Task: estimate the LDA result for Mn6IrPtN2 (P4/mmm, No. 123) (remark: doubtful).
Answer: density of states within about 0.2 eV of the Fermi level 0.921 states/eV per atom, spin polarisation near the Fermi level 18.68 % and largest spin moment on one atom 2.746 μB

Task: estimate the PBEsol result for cubic perovskite lanthanum titanium trioxide (+2.4% biaxial strain in the (001) plane).
Answer: density of states within about 0.2 eV of the Fermi level 0.399 states/eV per atom and mean in-plane stress, positive in tension 7.935 GPa

Q: What does PBEsol give for MnCoPtNi (Pmm2, No. 25)?
A: The density of states within about 0.2 eV of the Fermi level is 1.133 states/eV per atom, the mean Fermi velocity is 2.296 10⁵ m/s, the spin polarisation near the Fermi level is -14.83 % and the largest spin moment on one atom is 3.199 μB.

Task: estimate the vdW-DF2 result for ScPb2PS6 (Fm-3m, No. 225) (at 8 GPa).
Answer: density of states within about 0.2 eV of the Fermi level 0.524 states/eV per atom

Task: estimate the PBE result for corundum V2O3 (R-3c) (remark: doubtful).
Answer: density of states within about 0.2 eV of the Fermi level 0.260 states/eV per atom and spin polarisation near the Fermi level 33.69 %

Q: What does SCAN give for tin(II) telluride (Fm-3m, No. 225) (on the lattice of GeTe) (remark: doubtful)?
A: The density of states within about 0.2 eV of the Fermi level is 0.132 states/eV per atom.

Q: What does vdW-DF-cx give for InSe (F-43m)?
A: The density of states within about 0.2 eV of the Fermi level is 0.545 states/eV per atom, the mean Fermi velocity is 5.174 10⁵ m/s and the energy relative to the R3m structure is 254.0 meV/atom.

Task: estimate the LDA result for Pd2GeSi (P21, No. 4).
Answer: density of states within about 0.2 eV of the Fermi level 0.289 states/eV per atom